First-principles data

r²SCAN ΔSCF on r²SCAN+rVV10 geometries gives a surface F atom (bonded to Hf; accepting an H bond from O; 1.7 Å below the adsorbate-free surface's top heavy atom) beside intact adsorbed H2O2 on am-HfO2 with a surface F concentration of 6.7 at./nm² (coverage 0.84 per nm²) (remark: its lab check passed, but had no case like this; one small patch, and a learned potential made the glass; the surface is metastable, as it has a lower form; a bond of the surface opens) a F 1s binding energy (referenced to the vacuum level of the adsorbate-free surface, calibrated to one measured line) of 690.98 eV.